Computed values

Hf$_4$ZnInC$_2$ in P$\bar{6}$m2 | DFT (r2SCAN) | cell parameter a: 3.286 Å | unit-cell parameter c: 14.50 Å
Al$_2$GeTe (110) in I$\bar{4}$2d, 14.8 Å film | hybrid DFT (HSE06) | theoretical VBM–CBM gap: 1.0 eV
24R-SiC | DD-r2SCANH | theoretical largest energy gap near the Fermi level: 2.974 eV | theoretical electronic gap between occupied and empty levels: 2.974 eV; vs observed: band gap = 2.73 eV (24R, indirect, exciton energy gap (exciton binding energy not added), low temperature, optical absorption and luminescence)
W4Cr9 in R-3m | hybrid DFT (HSE06) | theoretical VBM–CBM gap: 0.0 eV
Ca$_2$GeTe$_3$ in Immm | hybrid DFT (HSE06) | cell volume per atom: 31 Å³/atom
Au$_3$F$_8$ in P2$_1$/c | r2SCAN+D3(BJ) | electronic density of states near the Fermi level (within about 0.4 eV): 0.255 states/eV per atom
SnGeS$_2$Se$_2$ in Cm, nanosheet, 2 layers | r2SCAN+D3(BJ) | cleavage energy E$_{cl}$: 0.3 J/m²
Cu2HgSiS4 in Pmn21, Au substituting for Si, 1 in 4 | rMS-RPBEl | theoretical largest energy gap near the Fermi level: 0.516 eV | theoretical electronic gap between occupied and empty levels: 0.000 eV
ZrInSn in Cmcm, neutral vacancy on the indium sublattice, 36-atom cell, from the pure elements | GAM (remark: doubtful: it includes the strain energy of another functional's geometry) | E$_{form}$: 1.5 eV
Y$_3$Pd$_2$Ga$_3$Ge (10$\bar{1}$0) in P$\bar{6}$2m, 19.1 Å film | DFT (LDA) | theoretical VBM–CBM gap: 0.0 eV
As$_4$Se$_3$ in R$\bar{3}$m, tellurium incorporated on the arsenic sublattice (3-fold site), 1 in 16 | HSE06+D3(BJ) | theoretical electronic gap between occupied and empty levels: 0.000 eV
Sr2Sb in I4/mmm | SCAN | theoretical electronic gap between occupied and empty levels: 0.000 eV
Co3OsGa in Cm | MACE-MPA-0 (machine-learned potential) | bulk modulus: 182 GPa
A15 Mo$_3$Ge in Pm$\bar{3}$n, rhenium incorporated on the germanium sublattice, 1 in 8 | hybrid DFT (HSE06) | substitution energy: 1.6 eV
Ta$_3$Mo$_4$ in I4/mmm | PET-MAD-S 1.6 (machine-learned potential) | lowest zone-center optical phonon frequency (negative if imaginary): 69.32 1/cm
ScAgTe2 in P2/m | DFT-PBEsol | theoretical electronic gap between occupied and empty levels: 0.117 eV
Ti4RhBi2 in C2/c, neutral Bi-on-Rh antisite, 28-atom cell, from the pure elements | TM (remark: doubtful: it includes the strain energy of another functional's geometry) | E$_{form}$: 2.3 eV
HfTi5V2N4 in Pm, neutral N interstitial, 36-atom cell, from the pure elements | DFT-PBEsol | E$_{form}$: -2.8 eV
MgZnGeO4 in Cm | SevenNet-0+D3(BJ) (machine-learned potential) | θ$_D$ from elastic constants: 362.7 K
MgLaIrSi$_2$ in I$\bar{4}$m2 | MACE-MPA-0 (machine-learned potential) | bulk modulus: 118 GPa
YbCo2 in Fd-3m, Ni substituting for Co, 1 in 16 | DFT-PBEsol (remark: doubtful) | electronic density of states near the Fermi level (within about 0.4 eV): 2.801 states/eV per atom | net spin magnetization integrated over the cell: 20.36 Bohr magnetons
MnCo2Al in Fm-3m, (110) surface, 9.9 Å film | DFT (r2SCAN) | electronic density of states near the Fermi level (within about 0.2 eV): 0.539 states/eV per atom | spin polarization ratio near the Fermi energy: -8.06 % | largest local spin magnetic moment μ$_{spin}$: 3.497 Bohr magnetons
Mn$_2$Ni$_4$Zn$_3$ (001) in C2/m, 22.1 Å film | HISS | theoretical VBM–CBM gap: 0.0 eV
TiS2 in C2/m, sheet, 1 layer | HSE06+D3(BJ) (remark: doubtful: this k-mesh is coarse for a metal) | IP: 6.3 eV
Mo$_3$VTe$_8$ in P$\bar{6}$m2, neutral vanadium on the tellurium site (site 1 of 4), 36-atom cell | DFT (r2SCAN) | theoretical electronic gap between occupied and empty levels: 0.000 eV
Ga2Al3O8 in C2/m, P substituting for O (site 1 of 3), 1 in 16 | DFT (LDA) | electronic density of states near the Fermi level (within about 0.4 eV): 0.102 states/eV per atom
K$_4$Ta$_3$NbO$_{12}$ in R$\bar{3}$m, calcium incorporated on the potassium sublattice (site 1 of 2), 1 in 8 | MACE-MPA-0 (machine-learned potential) | substitution energy: -2.1 eV
CdGaSbSe (11$\bar{2}$0) in R3m, 19.4 Å film | HISS+SOC | theoretical VBM–CBM gap: 1.5 eV
CuGa$_2$AsTe$_2$ (100) in I$\bar{4}$m2, 8.3 Å film | HSE12s | CBM depth below vacuum: 3.9 eV
TaW$_3$Mo$_4$ in Pmmm, vanadium incorporated on the molybdenum sublattice (next to 8 W), 1 in 16 | SevenNet-0 (machine-learned potential) | substitution energy: -0.2 eV
ScBi3O6 in P21/c, neutral Bi vacancy (6-fold site), 40-atom cell, from the pure elements | DFT (LDA) (remark: doubtful: it includes the strain energy of another functional's geometry) | E$_{form}$: 3.9 eV
NbSiC$_2$ (100) in Pmn2$_1$, 9.5 Å film | PET-OMat-S (machine-learned potential) | surface formation energy: 1.9 J/m²